| crystal | case | method | remark | total cross section for ionization by electron impact at 50 eV [Å²] | total cross section for ionization by electron impact at 70 eV [Å²] | total cross section for ionization by electron impact at 100 eV [Å²] | total cross section for ionization by electron impact at 200 eV [Å²] | total cross section for ionization by electron impact at 500 eV [Å²] | total cross section for ionization by electron impact at 1000 eV [Å²] |
|---|---|---|---|---|---|---|---|---|---|
| gaseous ZrCp2Cl | name: chlorobis(cyclopentadienyl)zirconium | binary-encounter-Bethe (BEB) theory on G0W0 levels//ωB97X-D3(BJ) | not checked against measurements | 31.9 | 33.1 | 31.8 | 24.7 | 14.3 | 8.61 |